Formula & Space group & Case & Functional & Remark & Result & experiment \\
\hline
orthorhombic BaPdS$_2$ & Cmcm, no. 63 & - & r²SCANh & - & formation energy -1.5 eV per atom & - \\
orthorhombic NaRhPb$_2$ & Cmcm, no. 63 & - & revTPSS & - & magnetic moment 0.0 μB per atom & - \\
tetragonal Ba$_4$SnS$_5$ & I4, no. 79 & - & r²SCAN+rVV10 & - & density 4.39 g/cm³; energy above competing phases 41 meV/atom; cohesive energy 4.82 eV/atom & - \\
HT-clinoenstatite MgSiO$_3$ & - & - & r²SCAN+rVV10 & - & formation energy -3.1 eV per atom & MgSiO3 (enstatite (orthorhombic), Pbca): formation enthalpy -3.2037 eV/atom (298.15 K) \\
half-Heusler MnPtSn & F$\bar{4}$3m, no. 216 & - & DFT-r2SCAN & - & shear modulus 31 GPa; Young's modulus 86 GPa & - \\
tetragonal Ba$_2$Ca$_2$P$_2$O & I4/mmm, no. 139 & - & diffusion Monte Carlo on cohesion (with LDA's fixed nodes, against r²SCAN+rVV10) & - & correction by diffusion Monte Carlo to the cohesive energy -0.43 eV per atom & - \\
rhombohedral ordered Sr$_{0.25}$Ca$_{0.75}$O & R$\bar{3}$m, no. 166 & - & DFT-r2SCAN & - & formation energy -3.1 eV per atom & - \\
trigonal SrCu$_2$S$_2$ & P$\bar{3}$m1, no. 164 & - & derived from r²SCAN and from AFQMC on cohesion (with the RPA's size correction) & - & cohesive energy by AFQMC per volume 0.2185 eV/Å³ & - \\
monoclinic Sr$_2$Ru$_3$O$_8$ & C2/m, no. 12 & - & r²SCAN+U & - & formation energy -1.8 eV per atom & - \\
LaIrSn & P-62m & (21-30) surface & DFT-r2SCAN & - & surface energy 1.2 J/m² & - \\
tetragonal ordered MgSn$_{0.5}$Si$_{0.5}$P$_2$ & I$\bar{4}$, no. 82 & - & DFT-r2SCAN & - & bulk modulus 70 GPa & - \\
monoclinic Ca$_5$Si$_2$N$_6$ & C2/m, no. 12 & - & DFT-r2SCAN & - & shear modulus 52 GPa; Young's modulus 133 GPa & - \\
tetragonal CuAl$_8$ & I4/mmm, no. 139 & - & DFT-r2SCAN & - & shear modulus 50 GPa; Young's modulus 129 GPa & - \\
tetragonal HfSiO$_4$ & I4$_1$/amd, no. 141 & - & r²SCAN, Reuss's bound at 300 K & - & Reuss bulk modulus at 300 K by r2SCAN 229.1 GPa & - \\
FeCo4Ni4 & P-3m1 & (0001) surface & DFT-r2SCAN & - & surface energy 2.0 J/m² & - \\
tetragonal Ni$_{12}$Pt$_3$Al & P4/mmm, no. 123 & - & DFT-r2SCAN & - & formation energy -0.2 eV per atom & - \\
triclinic AgPbF$_6$ & P$\bar{1}$, no. 2 & - & r²SCAN+DMFT at 600 K & - & share of one kind of magnetic ion in the states at the poorer edge of the gap by DMFT 36 % & - \\
Ba5Bi2Te2S6 & P-3m1 & - & HSE06, with r²SCAN's spin-orbit correction & - & calculated band gap in the cell 0.39 eV & - \\
tetragonal ordered ZnSe$_{0.25}$S$_{0.75}$ & I$\bar{4}$2m, no. 121 & - & DFT-r2SCAN & - & density 4.46 g/cm³; energy above competing phases 6 meV/atom; cohesive energy 3.10 eV/atom & - \\
orthorhombic Sc$_3$RuC$_4$ & Immm, no. 71 & - & DFT-r2SCAN & - & shear modulus 120 GPa; Young's modulus 299 GPa & - \\
KH2PO3S & Cm & - & DFT-r2SCAN & - & density 2.20 g/cm³; energy above competing phases -17 meV/atom; cohesive energy 4.18 eV/atom & - \\
cubic InP(311) surface & F$\bar{4}$3m, no. 216 & - & DFT-r2SCAN & may be polar & surface energy 0.9 J/m² & InP (F-43m): surface energy 0.86 J/m² (single crystal, (110) face, indentation bend fracture) \\
tetragonal Hf$_2$TiN$_3$ & I4/mmm, no. 139 & - & DFT-r2SCAN & - & shear modulus 167.7 GPa; Young's modulus 418 GPa & - \\
Sc3NiC4 & Immm & (110) surface, no spin & DFT-r2SCAN & - & surface energy 1.9 J/m² & - \\